Simulation summary

Compound  Space group  Functional  Result  measured
Cs2AgNbSe4  Fddd  HSE06  calculated direct band gap 2.80 eV  -
CsCrV2O7  P2/c  HSE06  calculated direct band gap 3.18 eV; calculated SOC-corrected band gap 3.07 eV  -
Ag2FeSnSe4  Pmn21  r2SCAN  calculated direct band gap 0.40 eV  -
orthorhombic calcium zirconate  Pnma  HSE06  calculated direct band gap 5.64 eV  -
AgZnGaTe3  C2221  HSE06  calculated direct band gap 1.37 eV; calculated SOC-corrected band gap 1.11 eV; theoretical density 5.74 g/cm3; energy relative to the most stable decomposition products 9 meV atom⁻¹  -
wurtzite zinc oxide  -  HSE06  calculated direct band gap 2.51 eV; theoretical density 5.66 g/cm3; energy relative to the most stable decomposition products -961 meV atom⁻¹  band gap 3.2 eV (wurtzite), density 5.6 g/cm³ (zincite, synthetic)
ditellurium pentoxide  P21  r2SCAN  calculated direct band gap 2.58 eV  -
Cd2V2O7  Fd-3m  HSE06  calculated direct band gap 2.73 eV; calculated SOC-corrected band gap 2.40 eV  -
lead oxalate  P-1  r²SCAN+rVV10  calculated direct band gap 3.15 eV  -
CuPtAsS2  Cmc21  r²SCANh  calculated direct band gap 1.03 eV; theoretical density 7.60 g/cm3; energy relative to the most stable decomposition products -47 meV atom⁻¹  CuPtAsS2 (daomanite, Ama2): density 7.57 g/cm³
hexagonal delafossite YCuO2  -  HSE06  calculated direct band gap 4.06 eV; calculated SOC-corrected band gap 3.93 eV  YCuO2 (phase not stated): optical gap 3.5 eV
CuHg2AlTe4  I-4  HSE06  calculated direct band gap 0.96 eV; calculated SOC-corrected band gap 0.70 eV  -
CsAlSe2  C2/c  HSE06  calculated direct band gap 3.91 eV; calculated SOC-corrected band gap 3.88 eV  -
GeSiS3  P21/c  HSE06  calculated direct band gap 2.89 eV  -
Ba3NiRu2O9  P63/mmc  r2SCAN  calculated direct band gap 1.21 eV  -
Ba3O2(SO4)  Cmc21  r2SCAN  calculated direct band gap 3.51 eV  -
Pd4Te3I4  P-1  HSE06+D3  calculated direct band gap 1.18 eV; calculated SOC-corrected band gap 0.92 eV; theoretical density 7.00 g/cm3; energy relative to the most stable decomposition products 33 meV atom⁻¹  -
Sn5Nb3O12F  P63/m  HSE06  calculated direct band gap 3.68 eV  -
RaCa2O3  P-3m1  HSE06  calculated direct band gap 3.86 eV  -
Ba2InOsO6  Fm-3m  HSE06  calculated direct band gap 2.63 eV  -
BaB2Se6  Cmce  HSE06  calculated direct band gap 2.63 eV; calculated SOC-corrected band gap 2.61 eV  -
GaAlAsP  R3m  HSE06  calculated direct band gap 2.17 eV; calculated SOC-corrected band gap 1.83 eV; energy relative to the most stable decomposition products 18 meV atom⁻¹  -
bismuth platinate  Fd-3m  HSE06  calculated direct band gap 2.24 eV; calculated SOC-corrected band gap 1.83 eV  -
SrZr(BO3)2  R-3  r²SCAN0  calculated direct band gap 7.75 eV; theoretical density 4.07 g/cm3; energy relative to the most stable decomposition products 3 meV atom⁻¹  -